Computed values

r2SCAN run on beta-rubidium oxalate finished: mean on site force constant (Rb) = 40 N/m, mean on site force constant (C) = 833 N/m, mean on site force constant (O) = 396 N/m
r2SCAN run on pyrite-type ruthenium ditelluride finished: mean on site force constant (Ru) = 226 N/m, mean on site force constant (Te) = 188 N/m
r2SCAN run on InO12P3Zr2 (R-3c, No. 167) finished: mean on site force constant (In) = 20 N/m, mean on site force constant (Zr) = 386 N/m, mean on site force constant (P) = 1002 N/m, mean on site force constant (O) = 343 N/m
r2SCAN run on AlFeHfRh (F-43m, No. 216) finished: mean on site force constant (Hf) = 249 N/m, mean on site force constant (Fe) = 165 N/m, mean on site force constant (Rh) = 214 N/m, mean on site force constant (Al) = 138 N/m